Task: estimate the RPBE result for the (10-110) surface of Dy5Se4 (R-3m).
Answer: RPBE ΔE_ads(*H) -0.66 eV

Task: estimate the r2SCAN+rVV10 result for SmCeSi (I4/mmm).
Answer: Wulff shape elongation 1, flatness of the Wulff polyhedron 1.14, weighted surface energy γ̄ (Wulff shape) 1.18 J/m², E_f of a 5 nm nanoparticle -0.409 eV/atom, Wulff crystal sphericity 0.92 and contribution of {001} to the surface area of the equilibrium crystal shape (ECS) 27 %

Task: estimate the r2SCAN+rVV10 result for In5AuSe8 (P-42m).
Answer: mass per unit volume 5.95 g cm⁻³, energy above the convex hull of competing phases 26 meV atom⁻¹ and atomization energy per atom 3.34 eV/atom

Task: estimate the r2SCAN meta-GGA result for Ba2TeBr2 (Pnma).
Answer: elastic shear modulus 10 GPa and Young modulus 25 GPa